Task: estimate the scalar-relativistic r2SCAN result for a single gas-phase pair of neutral B and Nb atoms (lowest electronic state found, classical scattering, repulsive part of the potential, vs. center-of-mass energy) (remark: not checked against measurements).
Answer: momentum-transfer cross section at 100 eV 2.36 Å², momentum-transfer cross section at 300 eV 1.34 Å², momentum-transfer cross section at 1000 eV 0.605 Å² and momentum-transfer cross section at 3000 eV 0.256 Å²

Q: What does scalar-relativistic LDA give for an isolated pair of neutral B and Au atoms (lowest electronic state found, classical scattering by the repulsive part of the potential, by centre-of-mass energy) (remark: not checked against measurements)?
A: The momentum-transfer cross section at 100 eV is 2.57 Å², the momentum-transfer cross section at 300 eV is 1.55 Å², the momentum-transfer cross section at 1000 eV is 0.754 Å² and the momentum-transfer cross section at 3000 eV is 0.343 Å².

Task: estimate the scalar-relativistic ωB97M-V result for an isolated pair of neutral Kr and Nb atoms (lowest electronic state found, classical scattering by the repulsive part of the potential, by centre-of-mass energy) (remark: not checked against measurements).
Answer: momentum-transfer cross section at 100 eV 4.99 Å², momentum-transfer cross section at 300 eV 3.06 Å², momentum-transfer cross section at 1000 eV 1.59 Å² and momentum-transfer cross section at 3000 eV 0.834 Å²

Task: estimate the scalar-relativistic Hartree-Fock result for a single gas-phase pair of neutral Se and La atoms (lowest electronic state found, classical scattering, repulsive part of the potential, vs. center-of-mass energy) (remark: not checked against measurements).
Answer: momentum-transfer cross section at 100 eV 5.54 Å², momentum-transfer cross section at 300 eV 3.37 Å², momentum-transfer cross section at 1000 eV 1.81 Å² and momentum-transfer cross section at 3000 eV 0.947 Å²

Task: estimate the scalar-relativistic LDA result for a single gas-phase pair of neutral Zr and Cs atoms (lowest electronic state found, classical scattering, repulsive part of the potential, vs. center-of-mass energy) (remark: not checked against measurements).
Answer: momentum-transfer cross section at 100 eV 5.84 Å², momentum-transfer cross section at 300 eV 3.60 Å², momentum-transfer cross section at 1000 eV 1.93 Å² and momentum-transfer cross section at 3000 eV 1.03 Å²

Q: What does scalar-relativistic LDA give for an isolated pair of neutral Mn and La atoms (lowest electronic state found, classical scattering by the repulsive part of the potential, by centre-of-mass energy) (remark: not checked against measurements)?
A: The momentum-transfer cross section at 100 eV is 3.95 Å², the momentum-transfer cross section at 300 eV is 2.62 Å², the momentum-transfer cross section at 1000 eV is 1.48 Å² and the momentum-transfer cross section at 3000 eV is 0.790 Å².

Q: What does scalar-relativistic ωB97M-V give for an isolated pair of neutral Hf and Os atoms (lowest electronic state found, classical scattering by the repulsive part of the potential, by centre-of-mass energy) (remark: not checked against measurements)?
A: The momentum-transfer cross section at 100 eV is 4.95 Å², the momentum-transfer cross section at 300 eV is 3.43 Å², the momentum-transfer cross section at 1000 eV is 2.11 Å² and the momentum-transfer cross section at 3000 eV is 1.26 Å².

Q: What does scalar-relativistic r2SCAN give for a single gas-phase pair of neutral Sc and Pb atoms (lowest electronic state found, classical scattering, repulsive part of the potential, vs. center-of-mass energy) (remark: not checked against measurements)?
A: The momentum-transfer cross section at 100 eV is 5.00 Å², the momentum-transfer cross section at 300 eV is 3.03 Å², the momentum-transfer cross section at 1000 eV is 1.63 Å² and the momentum-transfer cross section at 3000 eV is 0.855 Å².